(101)-oriented Hf2Si surface (I4/mcm, No. 140), 4.0 Å film by PET-OMAD-S (machine-learned potential) -> surface energy γ 2.2 J/m^2
ScB12 (Fm-3m), (001) surface, 11.1 Å film by r²SCAN+rVV10 (remark: doubtful: it includes the strain energy of another functional's geometry) -> surface energy γ 4.2 J/m^2
Ba3Sr (Fm-3m), (110) surface, 6.8 Å film by SevenNet-l3i5 (machine-learned potential) -> surface energy γ 0.1 J/m^2
(11-20)-oriented MgZn3S3Se surface (R3m, No. 160), 3.9 Å film by PBE -> surface energy γ 0.3 J/m^2
(100)-oriented Na3AsSe4 surface (P-42_1c, No. 114), 18.6 Å film by LDA (remark: doubtful: it includes the strain energy of another functional's geometry) -> surface energy γ 0.4 J/m^2
(100)-oriented VRh2Sn surface (I4/mmm, No. 139), 8.0 Å film by PET-OMat-S (machine-learned potential) -> surface energy γ 1.7 J/m^2
(001)-oriented PdNiGeSi surface (P2_1, No. 4), 5.6 Å film by PET-OMat-S (machine-learned potential) -> surface energy γ 0.8 J/m^2
(100)-oriented CsPbBr3 surface (I4/mcm, No. 140), 12.5 Å film by PBE -> surface energy γ 0.1 J/m^2